Simulation summary

- amorphous SiO₂ with 4.1 OH groups/nm², Si atom (in C2H6Si; bonded to 2 C, and to 2 O of the surface) of the adsorbed product of the step O-H* + O-SiMe2(NMe2)* → (O)2SiMe2* + HNMe2 (earlier: SiMe2(NMe2)2 binds at O-H and loses NMe2 as HNMe2), 0.69 nm⁻² coverage: r²SCAN ΔSCF on r²SCAN+rVV10 geometries (remark: not checked against measurements; one small patch, and a learned potential made the glass; the surface is metastable, as it has a lower form; the product may have lower forms) Si 2p3/2 XPS peak shift in binding energy, referenced to the Si site bonded to 2 N and 2 C in SiMe2(NMe2)2 gas 1.72 eV, initial-state part of the Si 2p3/2 shift (relative to Si bonded to 2 N and 2 C in gaseous SiMe2(NMe2)2) 1.98 eV, final-state (screening) part of the Si 2p3/2 shift (relative to Si bonded to 2 N and 2 C in gaseous SiMe2(NMe2)2) -0.26 eV
- bare Ru(0001), Si atom (in Cl2Si; bonded to 2 Cl, and to 3 Ru of the surface) of reacted Si2Cl6 (split into ClSi (on Ru), 3 × Cl (on Ru) and Cl2Si (on Ru)), coverage 0.99 per nm²: RPBE ΔSCF on r²SCAN+rVV10 geometries (remark: not checked against measurements; other products may be lower) E_B(Si 2p3/2) + Φ(adsorbate-free surface) − E_B(Si 2p3/2, Si bonded to 3 Cl and Si in Si₂Cl₆ gas) -3.50 eV
- amorphous Al₂O₃ with 7.2 OH groups/nm², Si atom (bonded to 2 N and 2 C) of intact adsorbed SiMe2(NMe2)2, 0.90 nm⁻² coverage: PBEsol ΔSCF on r²SCAN+rVV10 geometries (remark: not checked against measurements; one small patch, and a learned potential made the glass; the surface is metastable, as it has a lower form) Si 2p3/2 XPS peak shift in binding energy, referenced to the Si site bonded to 2 N and 2 C in SiMe2(NMe2)2 gas 0.92 eV